Compound	Case	Theory	Shortest bond from adsorbate Cl to surface Zr [Å]	Shortest bond from adsorbate Hf to surface F [Å]	Shortest bond from adsorbate Hf to surface O [Å]	Largest change in Hf-Cl bond length on adsorption [Å]
HfCl<sub>4</sub> adsorbed on fluorinated monoclinic ZrO<sub>2</sub>(001) with 7.5 bridging F per nm²	adsorbed as the whole molecule, 0.93 per square nanometre	r2SCAN+rVV10	2.65	2.45	2.07	0.207